Simulation summary

SnGeO4 (Cmmm), (010) surface, 10.0-Å-thick slab by GGA-PBE → nearest-neighbor distance averaged over all atoms 1.957 angstrom, film thickness measured between the outermost atomic centers 9.129 angstrom, closest atom–atom distance 1.873 angstrom
MnFeGe4 (I422), (100) surface, 11.7 Å film by GGA-PBEsol → nearest-neighbor distance averaged over all atoms 2.416 angstrom, film thickness measured between the outermost atomic centers 10.74 angstrom, closest atom–atom distance 2.341 angstrom